optB88-vdW//rev-vdW-DF2 predicts that the dissociation of adsorbed SiI3OCH3 into adsorbed SiI2OCH3 and I on the O-covered, Si-terminated NbSi2(10-12) surface (11.7 O nm⁻²) (1.53 nm² cell) (remark: the same calculation in rev-vdW-DF2 missed its lab check on clean surfaces' barriers; the layer has a lower arrangement that the search missed; the surface itself rearranges; the layer rearranges into a higher form than its reference, and a lower one may exist; may include a further rebuilding of the surface; it binds differently on the clean surface) has a TS energy shift, covered minus clean surface, gas-referenced of 0.27 eV.

ωB97M-V/C-PCM//B3LYP-D4 predicts that the transformation of NH2OH plus Ge(OH)(SiH3)3 into Ge(OH)(ONH2)(SiH3)2 plus SiH4 under aqueous conditions (undissociated molecules at 1 mol/L in pure water, no explicit solvent) (remark: checked against only a few measurements) has a G(products) − G(reactants) at 25 °C of -20.8 kJ/mol.